DFT results

Ca2RuN2 (I4/mmm, No. 139) by r2SCAN -> crystallographic density Dx 4.36 g/cm³, formation energy ΔEcp relative to the most competing phases 109 meV atom⁻¹, atomization energy per atom 4.72 eV atom⁻¹, density of states at the Fermi level 0.42 per eV per atom
Be4UN4 (P4/nbm) by r2SCAN -> volume per atom 9 Å³/atom
Ca4Ga6O12(O2) (R3m), (11-20) surface by r2SCAN -> ionization potential (IP) 5.0 eV
Ta7W (Pm-3, No. 200) by r2SCAN+rVV10 -> ΔHf 0.0 eV atom⁻¹
CaNi2Zn3 (P6/mmm, No. 191) by r2SCAN -> crystallographic density Dx 6.37 g/cm³, formation energy ΔEcp relative to the most competing phases 19 meV atom⁻¹, atomization energy per atom 2.93 eV atom⁻¹, density of states at the Fermi level 0.46 per eV per atom
HfZr2N (Cmc2_1, No. 36) by r2SCAN -> crystallographic density Dx 8.69 g/cm³, formation energy ΔEcp relative to the most competing phases 16 meV atom⁻¹, atomization energy per atom 6.66 eV atom⁻¹, density of states at the Fermi level 0.61 per eV per atom
tetragonal caesium azide, C replacing N by the study of a defect (r2SCAN, against HSE06's band edges) -> formation energy of the defect with the Fermi level at mid-gap, under growth conditions that favour it 1.50 eV
HfTi2N3 (P63/mmc) by r2SCAN -> elastic shear modulus 184 GPa, Young's modulus E 454 GPa
Ag2Al6AsP3S4 (P2/m, No. 10) by r2SCAN -> elastic shear modulus 25 GPa, Young's modulus E 67 GPa
Na4MoO5 (P-1, No. 2) by r2SCAN -> elastic shear modulus 38 GPa, Young's modulus E 92 GPa
ScMn6Sn7 (R3m, No. 160) by r2SCAN -> site magnetic moment (max.) 3.76 μB, net magnetization 0.00 T, Fermi-level spin polarization magnitude 0.00 %, energy by which FM order is favored over the best competing order -52 meV per magnetic atom
Sr5Ga2IF (I4/mcm, No. 140) by a learned potential, on a structure that the potential relaxed and DFT didn't -> volume of the MLFF-optimized structure without DFT optimization 31.93 Å³/atom, MLFF formation energy E_form of the MLFF-optimised structure without DFT re-optimisation -1.181 eV atom⁻¹, ML-potential decomposition energy (negative if stable, structure relaxed by the potential and not by DFT) 75 meV atom⁻¹
BiGeSe2I (R3m, No. 160) by HSE06 -> theoretical Eg^dir 1.64 eV
SrSnF4 (P4/nmm, No. 129) by HSE06 -> theoretical Eg^dir 4.54 eV
Ag5Al (P-62m, No. 189) by r2SCAN -> net magnetization 0.0 Bohr magnetons per atom
hafnium(IV) silicate (I4_1/amd, No. 141), ion: Cu, by: interstitial, directions: 1 by r2SCAN (on a learned potential's structures, which DFT didn't relax again where its forces were small, with any size correction from that potential's own relaxations) -> interstitial Cu migration barrier along the lowest-energy path 0.01 eV
Fe9Ga (P4/m, No. 83) by r2SCAN -> volume per atom 12 Å³/atom
Ag14As(001) slab (C2/m, No. 12), slab: large by r2SCAN -> r²SCAN adsorption energy of Cl -0.59 eV, ΔE_CH3* (r2SCAN) 0.81 eV, difference in adsorption energy (Cl minus CH3) at the r2SCAN level -1.41 eV
ScW3N6(0001) slab (P6_3/mcm, No. 193) by r2SCAN -> specific surface energy 1.3 J/m^2
Ti2GaAl4Ge (C2/m, No. 12) by r2SCAN -> net magnetization 0.0 Bohr magnetons per atom
Li3Ta6W2Ir8Al5Sn3 (R3m, No. 160) by r2SCAN -> elastic shear modulus 95 GPa, Young's modulus E 247 GPa
SrCuRhS3 (P-31m) by HSE06 -> theoretical Eg 1.6 eV
Ba2BeSiO2N2(100) slab (Cmc2_1, No. 36) by band alignment in G0W0 (on r2SCAN's bands) -> G0W0 ionization potential 4.78 eV, G0W0 electron affinity 0.36 eV
Ti4Nb4Re4Hg3 (I4/mmm, No. 139) by r2SCAN -> bulk modulus B0 171 GPa